First-principles data

compound & symmetry & case & method & density of states within about 0.2 eV of the Fermi level [states/eV per atom] \\
\hline
Ba₂Pt(112̄0) surface & R3̄m, rhombohedral & 13.5 Å slab & TM & 0.662 \\